ordered Sn$_{0.25}$Ge$_{0.125}$Si$_{0.625}$ (#156), Sb at the Ge position (site 2 of 2), 1 in 6; DFT-PBEsol (remark: doubtful); total spin moment per cell 0.385 Bohr magnetons; largest single-site spin moment (m$_{max}$) 0.014 Bohr magnetons
Ca$_{4}$GeN$_{8}$Sn$_{3}$ (#166), neutral Ca vacancy (site 2 of 2), 32-atom cell; DFT-r2SCAN; total spin moment per cell 2 Bohr magnetons; largest single-site spin moment (m$_{max}$) 0.226 Bohr magnetons
AsMg$_{8}$O$_{2}$S$_{5}$ (#8), far pair; HLE17; total spin moment per cell 1.995 Bohr magnetons; largest single-site spin moment (m$_{max}$) 0.400 Bohr magnetons
cinnabar (HgS) (P3221), P substituting for S, 1 in 12; DFT (LDA) (remark: doubtful: the moment doesn't fit the electron count, so bands are partly filled on this k-mesh); total spin moment per cell 0.777 Bohr magnetons; largest single-site spin moment (m$_{max}$) 0.380 Bohr magnetons
hexagonal CrSi$_{2}$, Zn at the Si position, 1 in 18; DFT (LDA); total spin moment per cell 0.001 Bohr magnetons; largest single-site spin moment (m$_{max}$) 0.000 Bohr magnetons
AgAsCaO$_{4}$ (#82), K at the Ca position, 1 in 4; EV93; total spin moment per cell 0.999 Bohr magnetons; largest single-site spin moment (m$_{max}$) 0.409 Bohr magnetons
4H-SZn, B at the Zn position (site 2 of 2), 1 in 16; LMBJ (remark: doubtful: the moment doesn't fit the electron count, so bands are partly filled on this k-mesh); total spin moment per cell 0.778 Bohr magnetons; largest single-site spin moment (m$_{max}$) 0.156 Bohr magnetons
Ruddlesden-Popper Ba$_{2}$O$_{4}$Sn, Rb at the Ba position, 1 in 10; DFT-r2SCAN; total spin moment per cell 1 Bohr magnetons; largest single-site spin moment (m$_{max}$) 0.121 Bohr magnetons
tetragonal SrTiO3 (I4/mcm), Lu substituting for Sr, 1 in 8; PBEsol0 (remark: doubtful); total spin moment per cell 0.500 Bohr magnetons; largest single-site spin moment (m$_{max}$) 0.067 Bohr magnetons
O$_{3}$W (#113), Au at the W position, 25% Au; DFT-r2SCAN (remark: doubtful); total spin moment per cell 1 Bohr magnetons; largest single-site spin moment (m$_{max}$) 0.230 Bohr magnetons
orthorhombic AgGaS$_{2}$, Sb at the S position (site 2 of 2), 1 in 16; DFT (LDA); total spin moment per cell 1 Bohr magnetons; largest single-site spin moment (m$_{max}$) 0.517 Bohr magnetons
NaCuZr2F11 (P-1), neutral Ar interstitial, 30-atom cell; r2SCAN+rVV10; total spin moment per cell 2 Bohr magnetons; largest single-site spin moment (m$_{max}$) 0.812 Bohr magnetons
ordered GaTe$_{0.375}$Se$_{0.625}$ (#156), P at the Se position (site 5 of 5), 6.67% P; HSE06+D3(BJ) (remark: doubtful); total spin moment per cell 0.500 Bohr magnetons; largest single-site spin moment (m$_{max}$) 0.121 Bohr magnetons
Sb$_{4}$Te$_{3}$ (#166), Nb at the Sb position (6-fold site), 1 in 28; DFT-PBEsol (remark: doubtful); total spin moment per cell 2 Bohr magnetons
MnSe (#25), Cr at the Mn position (7-fold site), 1 in 12; DFT-PBEsol; total spin moment per cell 0.977 Bohr magnetons; largest single-site spin moment (m$_{max}$) 3.684 Bohr magnetons
CaMg2PAs (P3m1), neutral Ca interstitial, 30-atom cell; DFT-HSE06 (remark: doubtful); total spin moment per cell 0.500 Bohr magnetons; largest single-site spin moment (m$_{max}$) 0.020 Bohr magnetons